crystal, symmetry, system, method, remark, result
YLa2Ga3, #123, -, r2SCAN meta-GGA, -, lowest optical phonon at the zone centre (negative if imaginary) 65.74 cm⁻¹
GaAl3N3As, #156, "(0001) in-plane biaxial strain of -2.4%, no out-of-plane cell relaxation", r2SCAN meta-GGA, -, mean distance to the nearest neighbour 1.951 Å; shortest distance from N to its first shell of neighbours 1.873 Å; longest distance from N to its first shell of neighbours 1.961 Å
B2CTe, I-42d, -, SevenNet-l3i5 (machine-learned potential), doubtful: it relaxed to a cell whose proportions differ from the given one's by over 8%, bulk modulus 211 GPa
SrAu2Al3, P6/mmm, -, MS-B86bl, -, volume 20.2 Å³/atom
Pd5Au2Cu, #139, -, HSE12, -, volume 15.3 Å³/atom
Ga2TeS, P-3m1, -, rVV10, without LO-TO splitting, highest zone-center phonon 286 cm-1
SrPtGe2, R-3m, -, MACE-MPA-0 (machine-learned potential), -, shear modulus (Hill average) 23.75 GPa; Young's modulus (Hill average) 63.80 GPa; elastic constant C11 142.7 GPa; elastic constant C12 76.79 GPa; elastic constant C13 33.01 GPa; elastic constant C33 82.04 GPa
Ca2AlIn3O8, #6, -, r2SCAN meta-GGA, -, electron effective mass 0.34 m_e
CsRb2MgI5, #71, -, r2SCAN meta-GGA, without LO-TO splitting, highest zone-center phonon 199 cm-1
Pd3Cu2Ge, Cmmm, -, r2SCAN meta-GGA, -, lowest optical phonon at the zone centre (negative if imaginary) 85.53 cm⁻¹
MgBeSn2P2As2, #1, "(001) in-plane biaxial strain of +3%, no out-of-plane cell relaxation", DFT (PBEsol), -, "energy relative to the unstrained cell 16.88 meV/atom; mean in-plane stress, positive in tension 3.643 GPa"
Ba2Y2LiAg3, I4mm, -0.5% uniaxial strain along [001], DFT-LDA, -, volume 26.0 Å³/atom